Calculated properties

Compound	Space group	Case	Theory	Remark	Result
BaSrZr₂O₆	P4/mmm	(001) in-plane biaxial strain of +2.4%	PBEsol	-	perpendicular strain ε_⊥ along the (001) normal -1.056 %
Ti₂Nb₃CrN₆	P3m1	-1% uniaxial strain parallel to [11-20]	PBEsol	-	DOS near E_F (about ±0.4 eV) 0.429 states/eV per atom; spin polarisation near the Fermi level 0.22 %; largest on-site spin moment 2.177 Bohr magnetons; E_strained − E_unstrained 1.270 meV/atom; uniaxial stress σ (positive in tension) -3.960 GPa
Hf₂Ti₃N₅	I4/mmm	-	r2SCAN	-	unit-cell parameter a 3.087 Å; c 21.93 Å; density 9.069 g/cc; ⟨d_NN⟩ 2.139 Å
Al₆N₅P	Cm	using the Ga₆N₅P cell parameters	PBE	-	calculated E_g (direct) 0.327 eV
FeCo₂Pt	P2/m	applied [010]–[100] shear of +3.38%	PBEsol	-	DOS near E_F (about ±0.2 eV) 0.916 states/eV per atom; mean Fermi velocity ⟨v_F⟩ 2.955 10⁵ m/s; spin polarisation near the Fermi level -59.78 %; largest on-site spin moment 2.660 Bohr magnetons; E_strained − E_unstrained 5.499 meV/atom; shearing stress (τ) 4.283 GPa
RbBiO₃	Pm-3m	-2.4% uniaxial strain parallel to [110]	PET-OMat-S (machine-learned potential)	-	cell volume per atom 16.1 Å3/atom
WTi₃O₈	C2/m	(001) in-plane biaxial strain of -1%	LDA	doubtful	E_strained − E_unstrained 1.688 meV/atom; average in-plane normal stress (+ tensile, − compressive) -2.619 GPa
Ti₃Nb₂N₅	R-3m	-	PBEsol	-	DOS near E_F (about ±0.2 eV) 0.388 states/eV per atom
Mo₄SSeTe₆	Pm	-	PBE+D3(BJ)	doubtful	electron band mass 0.53 m0
AgSbO₂	Pmc2₁	-	PBE	-	density 7.007 g/cc; ⟨d_NN⟩ 2.183 Å; unit-cell parameter a 4.373 Å; b 5.539 Å; c 5.120 Å; average of the 4 shortest interatomic distances from the Sb site 2.119 Å
Ge₂Bi₂Te₅	R3m	-0.5% uniaxial strain parallel to [1-100]	LDA	-	cell volume per atom 30.2 Å3/atom
WMoSe₄	P-6m2	(0001) in-plane biaxial strain of +1.6%	PBE+D3(BJ)	doubtful	one-third of the trace of the high-frequency dielectric tensor 13.88; n_∞ (orientational average) 3.726